Computed values

crystal; case; functional; remark; result
amorphous Si3N4 with 4.3 NH2 and 4.3 NH per nm²; "reaction Mo(CO)6 → Mo(CO)5* + CO at a full inhibitor layer of CF3COOH (bound by CF3COOH + NH2* → C2O2F3* + NH3; 3.4 per nm²), less one molecule per cell,, 1.16 nm² cell"; rev-vdW-DF2//r²SCAN+rVV10; "not checked against measurements; its edge-sharing tetrahedra may be unusually reactive; one patch of a glass that a learned potential made; the slab has a lower form"; "apparent barrier (transition state vs. separated reactants) 0.95 eV; reaction barrier from the adsorbed state 1.48 eV; change in transition-state energy on inhibition, inhibited minus uninhibited, most favourable site on each surface 0.29 eV; adsorbed-product state energy with respect to the isolated reactants 0.32 eV; energy of the separated products relative to the separated reactants 0.44 eV"
amorphous Ta2O5 with 4.7 OH per nm²; "reaction [C2H3O2]* + Ru(tmm)(CO)3 → [C2H3O2]Ru(tmm)(CO)2* + CO (Ru(tmm)(CO)3 = tricarbonyl(trimethylenemethane)ruthenium) at a full inhibitor layer of acetic acid (bound by AcOH + OH* → C2H3O2* + H2O; 3.9 per nm²), 1.27 nm² cell"; rev-vdW-DF2//r²SCAN+rVV10; "not checked against measurements; from a constrained structure, not a true saddle; one patch of a glass that a learned potential made; the slab has a lower form"; "apparent barrier (transition state vs. separated reactants) 1.20 eV; reaction barrier from the adsorbed state 1.85 eV"
amorphous SiO₂ with 4.1 OH/nm²; "reaction O-H* + Ru(EtCp)2 → O-Ru(EtCp)* + EtCpH (Ru(EtCp)2 = bis(ethylcyclopentadienyl)ruthenium) at a full inhibitor layer of hexamethyldisilazane (bound by SiMe3(NHSiMe3) + H* → SiC3H9* + SiC3H11N; 2.8 per nm²), 1.45 nm² supercell"; optB88-vdW//r²SCAN+rVV10; "not checked against measurements; from a constrained structure, not a true saddle; one patch of a glass that a learned potential made; the slab has a lower form"; "apparent barrier (transition state vs. separated reactants) 4.59 eV; reaction barrier from the adsorbed state 5.40 eV"
clean (0001) surface of ruthenium; "reaction Ru(tmm)(CO)3 → Ru(tmm)(CO)2* + CO* (Ru(tmm)(CO)3 = tricarbonyl(trimethylenemethane)ruthenium) at a full inhibitor layer of butylphosphonic acid (bound by BuPO3H2 → PC4H10O3* + ½ H2; 5.7 per nm²), 1.57 nm² supercell"; r²SCAN+rVV10; "not checked against measurements; a structure isn't fully relaxed; a surface atom is drawn up, over an unknown barrier; from a constrained structure, not a true saddle; other bonds change too; the reference layer relaxed to a lower form"; "apparent barrier (transition state vs. separated reactants) 5.81 eV; reaction barrier from the adsorbed state 6.21 eV; change in transition-state energy on inhibition, inhibited minus uninhibited, most favourable site on each surface 9.74 eV"